Calculated properties

compound; symmetry; system; method; remark; me* [m0]
anhydrite (CaSO4); Cmcm; -; AM05; -; 0.53
Hf2TiSiO8; I-4m2; +2% biaxial strain in the (001) plane, other dimensions held; LDA; -; 1.67
trigonal GaAl2PAs2; P3m1, #156; -1.5% strain applied along the [0001] axis; PBE; -; 0.10
orthorhombic Pb2ZrSnO6; Pmm2, #25; +1.5% strain applied along the [100] axis; PBEsol; -; 0.34
tetragonal BaCaSn2O6; P4/mmm, #123; -; PBE; -; 0.17
trigonal InGa2AlTe4; P3m1, #156; -; vdW-DF-cx; doubtful: the gap is so narrow that the bands may be inverted; 0.28
tetragonal LaYAl2O6; P4/mmm, #123; -; revPBE; -; 0.51
orthorhombic YSc3AlInN6; Pmm2, #25; -0.8% strain applied along the [100] axis; PBEsol; -; 0.35